DFT results

Crystal; System; Functional; Remark; Result
amorphous indium-zinc oxide (2:1 In:Zn); "O atom (bonded to 4 In; 3.02 Å from the defect) at interstitial H (charge -1; as a hydroxyl; nearest metals Zn at 2.2 Å, In at 2.3 Å, In at 2.4 Å, In at 2.6 Å and Zn at 2.7 Å)"; r2SCAN meta-GGA; "such values missed their lab check; a learned potential made the glass; it may ionize in a larger cell; metals trap two of the electrons, and in HSE06 such forms are almost never as stable as charge +1; includes a lasting rearrangement of the glass"; "NQCC C_Q for ¹⁷O 3.23 MHz; electric-field-gradient (EFG) asymmetry η 0.53"
non-crystalline In–Ga–Zn oxide with [In]:[Ga]:[Zn] = 1:4:1; "O atom (bonded to 3 Ga; 2.43 Å from the defect) at interstitial H (charge -1; as H on metal; nearest metals Ga at 1.6 Å, Ga at 1.6 Å, Ga at 2.5 Å, Ga at 3.1 Å and Ga at 3.3 Å)"; LAK on r2SCAN geometries; "such values missed their lab check; a learned potential made the glass; usually not the lowest form at this charge; includes a lasting rearrangement of the glass"; NQCC C_Q for ¹⁷O -2.68 MHz
amorphous gallium-zinc oxide (5:1 Ga:Zn); "O atom (bonded to 2 Ga and 1 Zn; 3.84 Å from the defect) (the higher in coupling of 2 such) at interstitial H (charge +1; as a hydroxyl; nearest metals Ga at 2.4 Å, Ga at 2.5 Å, Ga at 2.9 Å, Ga at 3.0 Å and Ga at 3.0 Å)"; r2SCAN meta-GGA; "such values missed their lab check; a learned potential made the glass"; "NQCC C_Q for ¹⁷O 5.65 MHz; electric-field-gradient (EFG) asymmetry η 0.40"